Simulation summary

| compound | space group | case | method | remark | result |
|---|---|---|---|---|---|
| Zn2PdBa (11-20) | No. 160 | film 6.6 angstroms in thickness | GGA-PBEsol | - | surface energy per unit area 0.80 J/m2 |
| CsNaPtAs2 | Cmcm | (100) surface, 6.8 Å film | HISS | - | E_vac − E_CBM 0.81 eV |
| NiNbSi (0 0 1) | No. 62 | film 14.0 angstroms in thickness | r²SCAN | - | density of states within about 0.2 eV of the Fermi energy 0.761 states/eV per atom |
| Al4Ni5Zr | No. 123 | - | PET-OMat-S (machine-learned potential) | - | C44 95.88 GPa; Poisson's ratio from the Hill-averaged bulk and shear moduli 0.338 |
| AlCr | No. 129 | - | GGA-PBEsol | - | V/N 12.8 A^3/atom |
| Pd9Ca2Sb4 | No. 164 | - | r²SCAN | - | ΔEf -0.59 eV atom⁻¹ |
| triclinic NbBiO4 | - | Pt incorporated on the Bi sublattice (7-fold site), 25% Pt substitution | SCAN | - | net magnetic moment of the simulation cell (spin only) 1 μB; maximum local spin moment 0.558 μB |
| CdCu2SiS3Se | No. 8 | Cl incorporated on the S sublattice (site 1 of 2), on 1 of 12 sublattice sites | SOGGA11 | doubtful | substitutional energy 0.91 eV |
| In3PdCa3Ge2 (10-10) | No. 189 | film 12.6 angstroms in thickness | GGA-PBEsol | - | density of states within about 0.2 eV of the Fermi energy 0.517 states/eV per atom |
| GaCoIrSc (1 1 0) | No. 216 | film 6.4 angstroms in thickness | LDA | doubtful: it includes the strain energy of another functional's geometry | surface energy per unit area 2.21 J/m2 |
| Co2CaP2 (1 0 0) | No. 129 | film 15.4 angstroms in thickness | SevenNet-l3i5 (machine-learned potential) | - | surface energy per unit area 1.09 J/m2 |
| Ba2SnPbRh2Ge4 | Amm2 | - | r²SCAN | - | transverse wave speed cT in a polycrystalline solid 2.148 km/s; elastic Debye temperature θD 249.8 K |
| AlInS3 | No. 36 | isolated sheet, thickness 1 layer | r²SCAN+D3(BJ) | - | ΔEf -1.05 eV atom⁻¹ |
| Y2RbCsSe4 | No. 187 | neutral vacancy on the Se sublattice (site 2 of 2), 32 atoms/cell | GGA-PBEsol | doubtful: the moment doesn't fit the electron count, so bands are partly filled on this k-mesh | computed maximum bandgap in the neighbourhood of the Fermi energy 1.073 eV; computed E_LUMO − E_HOMO 0.000 eV |
| Cs2BiF6 | Fm-3m | (111) surface, 16.1 Å film | GGA-PBEsol | - | work function φ 5.64 eV |
| AlYCO (11-20) | No. 166 | film 3.4 angstroms in thickness | GGA-PBEsol | - | E_vac − E_CBM 2.26 eV |
| Fe4Cs2SbP3 | No. 38 | - | r²SCAN | - | V/N 22.2 A^3/atom |
| Ru4RhAl5 | - | (110) film, about 9 Å thick ({310} on the underlying cubic axes), with Ga for the outermost Al | optB88-vdW | - | work function φ 4.59 eV |
| Al4InAs3Sb2 (1 0 0) | No. 5 | film 9.4 angstroms in thickness | HSEsol | - | computed Eg 1.29 eV |
| Mo2Si | I4/mcm | neutral O interstitial, 24-atom cell | HISS | - | density of states within about 0.4 eV of the Fermi energy 0.442 states/eV per atom |
| AuYO (1 0 0) | No. 129 | film 3.8 angstroms in thickness | r²SCAN | - | ionization potential 5.87 eV |
| HfRh2Zn | P4/mmm | - | r²SCAN+D3(BJ)+SOC | - | density of states within about 0.4 eV of the Fermi energy 0.172 states/eV per atom |
| Ti2FeSi2 (0 1 0) | No. 12 | film 5.6 angstroms in thickness | PET-OMat-S (machine-learned potential) | - | surface energy per unit area 2.34 J/m2 |
| La5CS4 | - | slab cut parallel to the (110) plane, ≈13-Å-thick layer, film plane {210} in the underlying cubic frame, outermost La exchanged for Ce | GGA-PBEsol | - | magnetic moment per atom 0.10 Bohr magnetons per atom |
| Rh4CuAl5 | P4/mmm | - | HSE | - | density of states within about 0.4 eV of the Fermi energy 0.172 states/eV per atom |
| Al2Ga3NP4 | No. 8 | Ge incorporated on the P sublattice (site 1 of 4), on 1 of 12 sublattice sites | mTASK | - | computed maximum bandgap in the neighbourhood of the Fermi energy 1.365 eV; computed E_LUMO − E_HOMO 0.000 eV |
| NiRuSc2 | No. 123 | - | GGA-PBEsol | - | computed Eg 0.00 eV |
| GaRu2P | No. 123 | neutral vacancy on the Ga sublattice, 32 atoms/cell | HSE | doubtful: the average over energy may be far from the value at the Fermi level itself, and can even change the other way | density of states within about 0.4 eV of the Fermi energy 0.225 states/eV per atom |
| SrLaAs2O8 | I-4 | Pb substituting for As (site 1 of 2), 1 in 4 | PET-MAD-S 1.6 (machine-learned potential) | - | substitutional energy 5.06 eV |
| AgCu3Br2Cl6 | No. 8 | - | r²SCAN+D3(BJ) | - | V/N 23.1 A^3/atom |
| Ga2In2N3As (11-20) | No. 156 | film 5.3 angstroms in thickness | GGA-PBEsol | - | surface energy per unit area 0.93 J/m2 |
| Zn2BeTeSe2 | No. 8 | - | PBEsol+U | doubtful: it includes the strain energy of another functional's geometry | energy relative to the composition-weighted average of BeZn2Te3 and BeZn2Se3 in their P3m1 forms 17.21 meV per atom |